a-Al2O3 (7.2 OH/nm²), reaction C8H11O3Si* + H2 → C8H12O3Si + H* at a full inhibitor layer of trimethoxy(phenyl)silane (bound by SiPh(OMe)3 + H* → SiC8H11O2* + CH4O; 1.8 per nm²), 1.11 nm² supercell by r2SCAN+rVV10 (remark: one patch of a glass that a learned potential made; other bonds change too; the slab has a lower form) → H-Al distance of the bond formed in the reaction, in the product geometry 1.69 Å